According to GGA-PBEsol, PdCo3GeSi3 [Pm] has an average of the 10 shortest interatomic distances from the Co site of 2.517 Å.